{"formula": "Ir(111)-(2×2)-O (θ = 1/4, fcc sites)", "case": "surface Ir atom (bonded to 9 Ir, and to Si of the adsorbate; 1.2 Å below the adsorbate-free surface's top heavy atom) beside intact adsorbed SiF2, coverage 0.98 × 10¹⁴ cm⁻²", "xc": "RPBE ΔSCF on r²SCAN+rVV10 geometries", "remark": "its lab check passed, but had no case like this; a bond of the surface opens", "core-level Ir 4f7/2 binding energy (from the Fermi level, calibrated to one measured line) [eV]": 60.28, "core-level Ir 4f7/2 binding-energy shift (relative to the substrate's own line) [eV]": -0.53}